DFT results

1. NaInTe (No. 63): r2SCAN+rVV10 enthalpy of formation -0.71 eV/atom
2. YNi3P2 (No. 12): r2SCAN enthalpy of formation -0.98 eV/atom
3. Ba3SrRe2N6 (No. 164): r2SCAN enthalpy of formation -0.95 eV/atom
4. PtGa2I4Cl4 (No. 12): r2SCAN+rVV10 enthalpy of formation -0.82 eV/atom
5. Rb2LiMnBr5 (Cmc21): r2SCAN+U+rVV10 enthalpy of formation -1.69 eV/atom
6. MgCo4P12O36 (No. 1): r2SCAN+U enthalpy of formation -2.21 eV/atom
7. Ni2HfSn (No. 194): r2SCAN enthalpy of formation -0.50 eV/atom
8. Cr2NiRh5 (I4/mmm): r2SCAN enthalpy of formation -0.10 eV/atom